In5Bi3 [I4/mcm] by LDA -> shear modulus G 9 GPa, tensile modulus 26 GPa
Pd14AgSb [P4/mmm] by r2SCAN -> E_f -0.13 eV/atom